First-principles data

MgScVO₄ in C2/m by r²SCAN+U => mean local plus induced spin moment per V atom 2 μB
K2PtRh2O6 in C2/m by r²SCAN => mean Bader charge on potassium atoms 0.86 e, mean Bader charge on platinum atoms 1.51 e, mean Bader charge on rhodium atoms 1.32 e, mean Bader charge on oxygen atoms -0.98 e
Mn2PdPt5 in Pbam by r²SCAN => plasma frequency 5.28 eV, Fermi-surface rms average of vF 4.63 ×10⁵ m/s, bulk resistivity × electron mean free path 9.38 ×10⁻¹⁶ Ω m², plasma frequency along the direction where it is lowest 5.14 eV, plasma frequency along the direction where it is highest 5.43 eV, best-axis ρλ 8.99 ×10⁻¹⁶ Ω m²
C₂₀H₆F₁₂O₁₂S₄ in P1̄ by r²SCAN+rVV10 => cell volume per atom 11.3 Å³/atom